Simulation summary

HSE06 ΔSCF on r2SCAN geometries run on InGaZnO4 (amorphous, quench rate = 3 K/ps), Ga atom (neighbours O at 1.81, 1.82, 1.88 and 1.92 Å; nearest metal Zn at 3.05 Å; 2.86 Å from the defect) at interstitial H (charge +1; as a hydroxyl; nearest metals Zn at 2.5 Å, In at 2.6 Å, Ga at 2.9 Å, Zn at 2.9 Å and Zn at 3.1 Å) (remark: not checked against measurements; a learned potential made the glass; includes a lasting rearrangement of the glass; without the cell's charged background, about 0.2 eV higher per unit of positive charge) finished: ΔBE(Ga 2p) relative to the Ga mean in the defect-free film = 0.09 eV
r2SCAN meta-GGA run on Cd3In (Pm-3m, cubic), r2SCAN lattice parameters and atomic positions (remark: the lattice has imaginary phonons at 295 K in one or more functionals) finished: product of bulk resistivity and electron mean free path, ρ₀λ, for constant mean free path = 8.59 ×10⁻¹⁶ Ω m²
r2SCAN meta-GGA run on AlN (P63mc), wurtzite structure, in shear on (0001) along [2-1-10], other stresses relaxed finished: stored elastic energy under 1.4% shear deformation = 0.8 meV per atom, stored elastic energy under 3.5% shear deformation = 4.9 meV per atom, stored elastic energy under 7% shear deformation = 19.4 meV per atom, stored elastic energy under 10.5% shear deformation = 42.9 meV per atom, stored elastic energy under 14% shear deformation = 74.4 meV per atom, stored elastic energy under 17.5% shear deformation = 112.6 meV per atom
HSE06 hybrid DFT run on Si3N4-covered Si(001), Si atom (bonded to 3 Si at 2.43 to 2.50 Å; 2.5 Å from the defect's centre; 2.0 Å into the Si from the interface) at a Si vacancy with added 2 H (charge -1; spin moment 1 μB; 4.3 Å into the Si from the interface) in a stack (remark: one small model of the interface) finished: net charge on Si from ground-state IAO population analysis = -0.17 e
PBE0-D3(BJ) run on gas-phase reaction TiCl3Br → TiCl2Br + Cl finished: DH_298 (bond dissociation enthalpy) = 368.9 kJ mol⁻¹, entropy of reaction, ΔS_rxn (T = 298 K, P = 1 bar) = 145 J/(mol K)
ωB97M-V/SMD//B3LYP-D4 run on HF2⁻ attack on the phosphosilicate glass (PSG) model cluster Si(OH)3-OPO(OH)2 in water with rupture of the Si–O bond, 1 M etchant, 3 more waters treated explicitly, associative channel (remark: this method missed its lab check) finished: contribution of the gas-phase electronic energy to Δ‡G at T = 25 °C = 41.9 kJ mol⁻¹, continuum solvation component of the Gibbs free energy barrier at 25 °C = -19.1 kJ mol⁻¹, ZPE part of the Gibbs barrier (25 °C) = 1.0 kJ mol⁻¹, finite-temperature enthalpy correction to the Gibbs free energy barrier (without ZPVE) at 25 °C = -3.2 kJ mol⁻¹, entropic contribution (−TΔS‡) to the Gibbs free energy of activation at 25 °C = 5.0 kJ mol⁻¹
r2SCAN meta-GGA run on polar orthorhombic ZrO2 (space group Pca2_1) with 3.12% of the cations replaced by Zn and 3.12% by W, zero stress, single Zr30ZnWO64 SQS, single domain, axis 1 ∥ long axis, axis 3 ∥ P (fluorite reference) (remark: not checked against measurements) finished: piezoelectric modulus e33 = -1.77 C/m2, piezoelectric modulus e31 = -2.82 C/m2, piezoelectric modulus e32 = -2.22 C/m2, piezoelectric modulus e15 = -0.40 C/m2, piezoelectric modulus e24 = 0.68 C/m2
DFT (PBEsol) run on Zn at the fcc Rh Σ5 (310)[001] symmetric tilt GB, one solute per 0.91 nm² of boundary area (remark: the same calculation in r2SCAN missed its lab check) finished: segregation energy at the most stable site, relative to a substitutional site in bulk Rh (negative = favorable segregation) = -0.20 eV
r2SCAN ΔSCF run on amorphous In-Ga-Zn oxide (In:Ga:Zn = 1:1:4), O atom (neighbours Ga at 1.88 Å (which has 5 O), Zn at 1.93 Å (4 O), In at 2.06 Å (5 O)), defect-free, quenched sample 1 (remark: not checked against measurements; a learned potential made the glass) finished: ΔBE(O 1s) relative to the O mean in the defect-free film = -0.27 eV
rev-vdW-DF2//r2SCAN+rVV10 run on hydroxylated bixbyite In2O3(111) surface bearing 3.4 bridging OH/nm², after 2.3 OH/nm² were substituted by Br, removal of one surface atom as InBr3(g), surface unit cell of 1.78 nm² (remark: not checked against measurements; an upper bound) finished: energy of removal at the most favourable site found, using surface ligands where any are needed = 7.43 eV
transition-state theory on RPBE//r2SCAN+rVV10 run on otherwise H-covered Si(001) with a (2×1) reconstruction, reaction Si3H8(g) → SiH(SiH3)2* + H* (dissociative adsorption) at the two atoms of one dimer (bare Ge and bare Ge), surface cell area 2.36 nm² (remark: r2SCAN+rVV10 missed its lab check on barriers) finished: log rate (base 10, s⁻¹ per free site) with the gas at 1 Torr as the initial state, at 400 °C = -4.6, log rate (base 10, s⁻¹ per free site) with the gas at 1 Torr as the initial state, at 600 °C = -3.3, log rate (base 10, s⁻¹ per free site) with the gas at 1 Torr as the initial state, at 800 °C = -2.5, log rate (base 10, s⁻¹ per free site) with the gas at 1 Torr as the initial state, at 1000 °C = -1.9
r2SCAN on r2SCAN+rVV10 geometries run on amorphous phase of HfSiO4, one H2 molecule, at one cell's limiting aperture, a ring window of 3 Hf, 2 Si and 5 O atoms, centered 2.06 Å from the closest atom of the undeformed glass, nearest contact H–O 2.22 Å (remark: not checked against measurements; a learned potential made the glass; the top is approximate, as no saddle converged) finished: energy barrier for permeation from the gas phase to the highest saddle point on the most favourable path through the glass = 0.67 eV, energy barrier for diffusion along the easiest path through the glass (highest point minus lowest-energy site) = 0.73 eV
r2SCAN meta-GGA run on monoclinic ZrO2, space group P21/c, with Mg on 3.12% and W on 3.12% of cation sites, cell and ions relaxed to zero stress, single Zr30MgWO64 SQS cell finished: mean static relative permittivity at constant strain = 20.6, smallest principal static relative permittivity, strain-clamped = 16.8, intermediate principal low-frequency dielectric constant at constant strain, ionic plus electronic = 21.6, ε_max^S (static, largest principal value) = 23.4
HSE06 hybrid DFT run on Re3N (P-6m2, hexagonal), r2SCAN lattice parameters and atomic positions finished: ρ₀λ product along a (constant mean free path approximation) = 10.8 ×10⁻¹⁶ Ω m², ρλ along the c axis at constant λ = 6.30 ×10⁻¹⁶ Ω m², ρλ product (constant mean free path, from the direction-averaged conductivity) = 8.72 ×10⁻¹⁶ Ω m²
LAK on r2SCAN geometries run on non-crystalline In–Ga–Zn oxide with [In]:[Ga]:[Zn] = 3:1:2, O atom (bonded to 2 In and 2 Zn; 3.61 Å from the defect) at an O vacancy (charge +2; the missing O was bonded to 2 In and 2 Zn; nearest metals Zn at 1.9 Å, In at 2.2 Å, In at 2.3 Å, Zn at 2.5 Å and In at 3.6 Å) (remark: such values missed their lab check; a learned potential made the glass) finished: C_Q (e²qQ/h) of ¹⁷O = -2.83 MHz
rev-vdW-DF2 run on layer of adsorbed C atoms on Si/Ti-terminated C54 TiSi2(131) (lattice parameters a < b < c), 1.11 nm² surface supercell (remark: the surface itself rearranges) finished: Φ(θ = 0.9 nm⁻²) = 4.40 eV, mean Bader charge per adsorbate at 0.9 per nm² = -2.23 e, Φ(θ = 5.4 nm⁻²) = 4.80 eV, mean Bader charge per adsorbate at 5.4 per nm² = -2.21 e, Φ(θ = 7.2 nm⁻²) = 4.75 eV, mean Bader charge per adsorbate at 7.2 per nm² = -2.29 e
HSE06 hybrid DFT run on an O vacancy near the interface of amorphous HfO2 on amorphous InGaZnO4, 0.0 Å into the amorphous HfO2 from interface 1, total charge +1, reaction: H in the O vacancy → the vacancy + H on a nearby anion (remark: one path at one site in one model; an end point may not be fully relaxed; may include a change elsewhere in the stack; more than one step, with one saddle converged; the path dips below its start; not checked against measurements) finished: activation barrier in the forward direction = 1.26 eV
HSE06 hybrid DFT run on m-zirconium oxide, substitutional Ru on the Zr site (Ru_Zr), charge-state-specific ground-state geometry (remark: the supercell may bias an open shell's anisotropy; not checked against measurements) finished: change in formation energy per unit tensile biaxial strain in the (001) plane for charge state +1 with the Fermi level at the valence band maximum = 171 meV/%, strain coefficient of the formation energy for uniaxial stress along [100], tension positive, charge state q = +1, E_F = VBM = 49 meV/%
scalar-relativistic LDA run on isolated neutral Si–Ca atom pair, most stable electronic state found, E = 0 for the dissociated atoms (remark: not checked against measurements) finished: interaction energy ΔE_int at 0.15 Å = 9921.1 eV, interaction energy ΔE_int at 0.2 Å = 5687.3 eV, interaction energy ΔE_int at 0.25 Å = 3585.0 eV, interaction energy ΔE_int at 0.3 Å = 2451.9 eV, interaction energy ΔE_int at 0.35 Å = 1744.5 eV, interaction energy ΔE_int at 0.4 Å = 1230.9 eV
HSE06 on r2SCAN geometries run on a-In-Zn-O (cation ratio In:Zn = 5:1), Zn atom (neighbours O at 1.93, 1.97, 2.00 and 2.13 Å; nearest metal Zn at 3.00 Å; 4.0 Å from the defect) at interstitial H (charge 0; as H on metal; nearest metals Zn at 1.7 Å, In at 2.1 Å, In at 3.0 Å, In at 3.1 Å and In at 3.2 Å) (remark: a learned potential made the glass; the structure isn't a minimum in HSE06; this form is never the stable one in HSE06) finished: N_s↑ − N_s↓ in the atom's PAW sphere = -0.002 electrons, l = 1 projected spin population in the atom's PAW augmentation sphere = 0.005 electrons, on-site d spin population (PAW sphere) = 0.012 electrons
r2SCAN with HSE06 band edges run on beta-trisilicon tetranitride, substitutional Rh on the Si site (Rh_Si) finished: zero-phonon transition energy for electron capture by the q = 0 defect = 3.34 eV, lattice relaxation energy for electron capture by the 0 charge state = 0.64 eV, average phonon energy ⟨ħω⟩ for electron trapping at a defect of charge 0 = 102 meV, S (Huang–Rhys, lower bound) for e⁻ capture at q = 0 = 6.3, classical barrier for electron capture by multiphonon emission at a center of charge 0 = 2.85 eV, emission FWHM at 300 K for electron capture in charge state 0 = 0.61 eV
RPBE//r2SCAN+rVV10 run on initially unpassivated, dimerized silicon (100) in the buckled p(2×2) structure, after taking up 3.4 HF per nm² by adsorption, reaction HF(g) → HF(surface, split or whole), surface unit cell of 1.18 nm² (remark: r2SCAN+rVV10 missed its lab check on metals) finished: coverage-averaged reaction energy, 0 → this coverage = -2.60 eV, average ΔE of reaction over the coverage range from 1.7 per nm² to the present coverage = -2.63 eV
PBEsol + defect scattering theory run on tantalum metal (Im-3m, cubic), substitutional W atom (W_Ta) finished: dρ_0/dc (c → 0) = 0.522 μΩ cm per at.%
r2SCAN meta-GGA run on gallium(III) arsenide (F-43m, cubic), intrinsic stacking fault (ISF) on (111), free-hole density of 10×10²⁰ /cm³ finished: excess volume per unit fault area, ΔV/A = 0.039 Å
HSE06 hybrid DFT run on monoclinic hafnium dioxide, H–Ti complex (H_i–Ti_Hf), charge-state-specific ground-state geometry (remark: the pair may not be bound; not checked against measurements) finished: relaxation volume in charge state -2 with the Fermi level at the valence band maximum = 1.9 Å³, relaxation volume for q = -2, E_F at the CBM = 1.8 Å³
B2GP-PLYP-D3(BJ)//ωB97X-D3(BJ) run on the gas-phase dissociative electron attachment e⁻ + Nb(OH)2 → Nb(OH) + OH⁻ (remark: not checked against measurements) finished: reaction threshold energy from thermochemistry at 0 K = 3.93 eV
r2SCAN with HSE06 band edges run on cubic Y2O3 (Ia-3), B on Y's site, on the 8a site with 6 O neighbours at a mean 2.28 Å, with the pure elements as reservoirs (remark: not checked against measurements) finished: defect formation energy with E_F halfway between the VBM and CBM = 5.56 eV, favoured charge state with the Fermi energy at the middle of the band gap = 0.00 e
RPBE on rescaled r2SCAN geometries run on Pd2Si (P-62m), F migration by the interstitial mechanism (remark: not checked against measurements) finished: activation barrier for 3D migration neglecting zero-point vibrational energy = 1.92 eV, activation energy for three-dimensional migration including r2SCAN zero-point energy = 1.92 eV
DFT (PBEsol) run on rutile-phase TiO2, coherent (101) epilayer on IrO2 substrate, SG P21/c (remark: not checked against measurements) finished: frequency of the lowest optical mode at Γ in the 24-atom cell without LO-TO splitting = 33 cm-1, ω_max(Γ) (optical modes, 24-atom cell, no LO-TO splitting) = 808 cm-1
harmonic transition-state theory on RPBE//rev-vdW-DF2 run on CH3CNCH2(ads) → CH2CNCH2(ads) + H(ads) on NiSi(111) with mixed Ni/Si termination finished: lg(k_fwd/s⁻¹) at 200 °C = 0.9, lg(k_fwd/s⁻¹) at 300 °C = 3.0, lg(k_fwd/s⁻¹) at 400 °C = 4.4
scalar-relativistic LDA run on isolated neutral O–V atom pair, most stable electronic state found, E = 0 for the dissociated atoms (remark: not checked against measurements) finished: interaction energy ΔE_int at 0.9 Å = 30.88 eV, interaction energy ΔE_int at 1 Å = 14.35 eV, interaction energy ΔE_int at 1.1 Å = 4.262 eV, interaction energy ΔE_int at 1.2 Å = -2.002 eV, interaction energy ΔE_int at 1.3 Å = -5.712 eV, interaction energy ΔE_int at 1.4 Å = -7.677 eV
PBEsol (partly with r2SCAN force constants) + T-matrix and Boltzmann transport run on beta-gallia (C2/m, monoclinic), substitutional S on the O site (S_O), 1×10²⁰ cm⁻³ neutral defects on three-coordinate oxygen sites bonded to two octahedral gallium atoms (remark: the same calculation in r2SCAN missed its lab check) finished: mean inverse phonon lifetime at 1.5 THz from the defect mass difference alone = 0.024 ns⁻¹, mean inverse phonon lifetime at 2 THz from the defect mass difference alone = 0.090 ns⁻¹, mean inverse phonon lifetime at 3 THz from the defect mass difference alone = 0.36 ns⁻¹, mean inverse phonon lifetime at 4 THz from the defect mass difference alone = 4.3 ns⁻¹, mean inverse phonon lifetime at 6 THz from the defect mass difference alone = 14 ns⁻¹